First-principles data

| Crystal | Space group | System | Theory | Result |
|---|---|---|---|---|
| Fe₅Co₄Sn | R-3m | - | r2SCAN meta-GGA | calculated density 8.68 g cm⁻³; decomposition energy ΔE_d (compound minus competing phases) 80 meV/atom; cohesive energy 4.66 eV atom⁻¹; DOS at the Fermi level 0.27 per eV per atom |
| anti-bixbyite beryllium phosphide | - | - | HSE06 hybrid DFT | calculated minimum direct band gap 1.49 eV |
| La5Cr5O14 | C2 | (51-2) surface | r2SCAN+U | surface energy per unit area 1.4 J/m2 |
| Ca₄P₂Se | Pnma | - | r2SCAN meta-GGA | E_f -1.6 eV atom⁻¹ |
| GaV4S8 | F-43m | (511) surface | DFT (PBEsol) | surface energy per unit area 0.6 J/m2 |
| NiSb₃O₆ | P-1 | - | r2SCAN+U+rVV10 | E_f -1.4 eV atom⁻¹ |
| LaF | P63/mmc | - | r2SCAN meta-GGA | magnetization M 0.0 μ_B/atom |
| NiAuNO₅ | P1 | - | r2SCAN+rVV10 | calculated density 5.70 g cm⁻³; decomposition energy ΔE_d (compound minus competing phases) 73 meV/atom; cohesive energy 3.94 eV atom⁻¹; DOS at the Fermi level 0.13 per eV per atom |